[r²SCAN+rVV10] SbSiSe3 (R-3), (10-14) facet, top layer Se, then Se, Sb and Si: γ_surf = 0.32 J/m2
[r2SCAN meta-GGA] CuZn2AlSe4 (I-42m), (101) facet, top layer a half layer of Cu, then Se: γ_surf = 0.51 J/m2
[r2SCAN meta-GGA] MgNb2O4 (Pbcm), (110) facet, top layer 2 Nb, then 3 O: γ_surf = 1.81 J/m2
[r2SCAN meta-GGA] TbFe2Si2 (I4/mmm), (101) facet, top layer a half layer of Tb, then Fe: γ_surf = 1.99 J/m2
[r2SCAN meta-GGA] CsCl-type YIr, (111) facet, top layer a half layer of Ir, then Y: γ_surf = 1.65 J/m2
[r2SCAN meta-GGA] Ba(AsF6)(BF4) (Pnma), (100) surface, ending in 3 F over F, As and 3 F: γ_surf = 0.27 J/m2
[r2SCAN meta-GGA] SrGaSbO (P63mc), (10-10) facet, top layer a half layer of Ga2O2, then SrSb: γ_surf = 0.54 J/m2
[r2SCAN meta-GGA] UCu2Ge2 (I4/mmm), (103) facet, top layer Cu, then Ge: γ_surf = 1.13 J/m2
[r²SCAN+rVV10] MnTi2S6 (P-3m1), (0001) facet, top layer S, then Ti, S, S and Mn: γ_surf = 0.19 J/m2
[r2SCAN meta-GGA] TaVO5 (Pnma), (011) facet, top layer O, then a half layer of O and V: γ_surf = 0.74 J/m2
[r2SCAN meta-GGA] MgPdSi (P21/c), (001) facet, top layer Pd, then Mg: γ_surf = 1.44 J/m2
[r2SCAN meta-GGA] YMn6Ge6 (P6/mmm), (10-11) facet, top layer 2 Ge, then 3 Mn: γ_surf = 1.35 J/m2
[r2SCAN meta-GGA] CuMg2O3 (C2/m), (201) facet, top layer O, then CuMg2O: γ_surf = 0.66 J/m2
[r2SCAN meta-GGA] TiWCu (P4/nmm), (100) facet, top layer TiWCu, then TiWCu: γ_surf = 2.95 J/m2
[r²SCAN+U] BaNiF4 (Cmc21), (110) surface, ending in F over Ni: γ_surf = 0.74 J/m2
[r²SCAN+rVV10] K2GeAs2 (Ibam), (110) facet, top layer K, then As: γ_surf = 0.33 J/m2